First-principles data

Task: estimate the r²SCAN+rVV10 result for orthorhombic Rb4BaAs2 (rubidium barium arsenide) in Pnma.
Answer: crystal density 3.76 g/cm³, E_compound − E_competing phases 13 meV/atom and cohesive energy 2.32 eV/atom

Task: estimate the DFT (PBE) result for monoclinic Eu2ScTaO6 (europium scandium tantalum oxide) in P21/c.
Answer: crystal density 7.88 g/cm³, E_compound − E_competing phases -44 meV/atom and cohesive energy 6.66 eV/atom

Q: What does r²SCAN+D4 give for trigonal Ag1 Bi1 I2 Te1 in P3m1?
A: The crystal density is 6.21 g/cm³ and the E_compound − E_competing phases is 35 meV/atom.

Task: estimate the r2SCAN meta-GGA result for trigonal Lu2Zr2N (lutetium zirconium nitride) in P-3m1.
Answer: crystal density 8.65 g/cm³, E_compound − E_competing phases 91 meV/atom, cohesive energy 5.70 eV/atom and density of states at the Fermi level 0.62 per eV per atom

Q: What does optB86b-vdW give for SbCNCl6 in I4?
A: The crystal density is 1.95 g/cm³ and the E_compound − E_competing phases is 189 meV/atom.

Q: What does r2SCAN meta-GGA give for orthorhombic lithium orthothiostannate in P2221?
A: The crystal density is 2.50 g/cm³, the E_compound − E_competing phases is 90 meV/atom and the cohesive energy is 3.50 eV/atom.
As measured, Li4SnS4 (orthorhombic, Pnma) has a density of 2.6 g/cm³ (100 K, X-ray density).

Task: estimate the r2SCAN meta-GGA result for Ba2MnTiO6 in R-3m.
Answer: crystal density 6.03 g/cm³, E_compound − E_competing phases 36 meV/atom and cohesive energy 5.88 eV/atom

Task: estimate the r2SCAN meta-GGA result for orthorhombic La2PtGe6 (lanthanum platinum germanide) in Cmmm.
Answer: crystal density 7.44 g/cm³, E_compound − E_competing phases 147 meV/atom, cohesive energy 4.65 eV/atom and density of states at the Fermi level 0.43 per eV per atom

Q: What does r2SCAN meta-GGA give for monoclinic Mg1 Mn1 O5 P1 in C2/c?
A: The crystal density is 3.65 g/cm³, the E_compound − E_competing phases is 20 meV/atom and the cohesive energy is 5.35 eV/atom.

Task: estimate the r²SCAN+rVV10 result for tetragonal KBiFe2O5 (potassium bismuth iron oxide) in P4/mmm.
Answer: crystal density 6.37 g/cm³, E_compound − E_competing phases 2 meV/atom and cohesive energy 4.73 eV/atom

Task: estimate the r²SCAN+rVV10 result for rhombohedral C2 Cl2 Sc2 Zr1 in R-3m.
Answer: crystal density 3.98 g/cm³, E_compound − E_competing phases 21 meV/atom and cohesive energy 6.25 eV/atom

Task: estimate the DFT (PBE) result for rhombohedral Ag2Ba2Se3 (silver barium selenide) in R-3m.
Answer: crystal density 5.85 g/cm³ and cohesive energy 3.55 eV/atom

Q: What does r²SCAN+D4 give for triclinic Al2 Br6 Hg5 I2 in P-1?
A: The crystal density is 5.90 g/cm³ and the E_compound − E_competing phases is -1 meV/atom.

Q: What does r2SCAN meta-GGA give for monoclinic Cs2 Si1 Te3 in C2/m?
A: The crystal density is 4.06 g/cm³, the E_compound − E_competing phases is -9 meV/atom and the cohesive energy is 3.00 eV/atom.

Q: What does DFT (PBE) give for tetragonal V3B2 (vanadium boride) in P4/mbm?
A: The crystal density is 5.86 g/cm³, the E_compound − E_competing phases is -46 meV/atom, the cohesive energy is 6.46 eV/atom and the density of states at the Fermi level is 0.34 per eV per atom.
Experiment gives it a density of 5.6 g/cm³ (U3Si2 type).

Q: What does r2SCAN meta-GGA give for hexagonal ordered Cs0.5K0.5Bi2 in P-6m2?
A: The crystal density is 7.39 g/cm³, the E_compound − E_competing phases is 29 meV/atom, the cohesive energy is 2.10 eV/atom and the density of states at the Fermi level is 0.48 per eV per atom.

Task: estimate the DFT (PBE) result for cubic barium ditelluride in Pa-3.
Answer: crystal density 4.56 g/cm³, E_compound − E_competing phases 117 meV/atom and cohesive energy 3.33 eV/atom

Task: estimate the r2SCAN meta-GGA result for orthorhombic Mo-Ga compound MoGa2 in Cmcm.
Answer: crystal density 8.62 g/cm³, E_compound − E_competing phases -3 meV/atom, cohesive energy 3.94 eV/atom and density of states at the Fermi level 0.29 per eV per atom

Q: What does r2SCAN meta-GGA give for MnSc2Se4 in Fd-3m?
A: The crystal density is 4.45 g/cm³, the E_compound − E_competing phases is -4 meV/atom and the cohesive energy is 4.74 eV/atom.

Task: estimate the r2SCAN meta-GGA result for monoclinic Cs3CuRhO5 (cesium copper rhodium oxide) in C2/m.
Answer: crystal density 4.37 g/cm³, E_compound − E_competing phases -3 meV/atom and cohesive energy 3.75 eV/atom

Q: What does r2SCAN meta-GGA give for cubic ordered Na0.125Li0.875 in Fm-3m?
A: The crystal density is 0.64 g/cm³, the E_compound − E_competing phases is 24 meV/atom, the cohesive energy is 1.49 eV/atom and the density of states at the Fermi level is 0.46 per eV per atom.

Q: What does r²SCAN+U give for monoclinic CrWCl6 (chromium tungsten chloride) in P2/m?
A: The crystal density is 2.68 g/cm³ and the E_compound − E_competing phases is 52 meV/atom.

Q: What does r²SCAN+U give for orthorhombic rhodium vanadate in Cmcm?
A: The crystal density is 5.02 g/cm³ and the E_compound − E_competing phases is -28 meV/atom.

Task: estimate the r²SCAN+rVV10 result for orthorhombic ordered Rb0.6Li0.4I in Imm2.
Answer: crystal density 4.02 g/cm³, E_compound − E_competing phases 17 meV/atom and cohesive energy 2.87 eV/atom

Q: What does DFT (PBE) give for hexagonal Hf-Mo-Ir compound Hf3Mo2Ir3 in P63/mcm?
A: The crystal density is 15.29 g/cm³, the E_compound − E_competing phases is 126 meV/atom, the cohesive energy is 7.32 eV/atom and the density of states at the Fermi level is 0.62 per eV per atom.

Q: What does r²SCAN+rVV10 give for rhombohedral Sc3RhO6 (scandium rhodium oxide) in R3?
A: The crystal density is 4.89 g/cm³, the E_compound − E_competing phases is 54 meV/atom and the cohesive energy is 6.67 eV/atom.

Task: estimate the r²SCAN+D4 result for monoclinic F2 I3 Nb1 in P21/m.
Answer: crystal density 4.47 g/cm³ and E_compound − E_competing phases 67 meV/atom

Q: What does r2SCAN meta-GGA give for cubic Lu-Pt-In compound LuPtIn in F-43m?
A: The crystal density is 11.44 g/cm³, the E_compound − E_competing phases is 113 meV/atom, the cohesive energy is 5.11 eV/atom and the density of states at the Fermi level is 1.27 per eV per atom.

Task: estimate the r²SCAN+rVV10 result for Pb4Y3F17 in R-3.
Answer: crystal density 7.16 g/cm³, E_compound − E_competing phases -22 meV/atom and cohesive energy 5.28 eV/atom

Q: What does DFT (PBE) give for cubic Sc6AlSnB2 (scandium aluminum tin boride) in Fm-3m?
A: The crystal density is 3.61 g/cm³, the E_compound − E_competing phases is 82 meV/atom, the cohesive energy is 4.84 eV/atom and the density of states at the Fermi level is 0.51 per eV per atom.

Q: What does r2SCAN meta-GGA give for LaTiOsO6 in P2/m?
A: The crystal density is 6.56 g/cm³, the E_compound − E_competing phases is 21 meV/atom and the cohesive energy is 6.38 eV/atom.

Q: What does r²SCAN+U give for K3MnO3 in P21/c?
A: The crystal density is 2.89 g/cm³.